Computed values

At the rev-vdW-DF2 level, MgAu$_3$B [No. 38] shows an average DOS within approximately ±0.2 eV of the Fermi level of 0.344 states/eV per atom.
At the HSE06 level, LaCuZnGa$_2$ [No. 119] shows an average DOS within approximately ±0.2 eV of the Fermi level of 0.316 states/eV per atom.